Within HISS+SOC, a film with its surfaces parallel to the (110) planes of Ga1 In1 La1 Y1 (about 8 Å thick, with Sn for the outermost In) is found to have a mean density of states in a window of roughly ±0.2 eV centred on EF of 0.490 states/eV per atom.
Within r2SCAN, a neutral Y-on-Mg antisite (next to 10 Mg and 2 Y) in Mg14YSn (space group P-6m2) (32-atom cell, from the pure elements) is found to have a formation energy of 0.21 eV.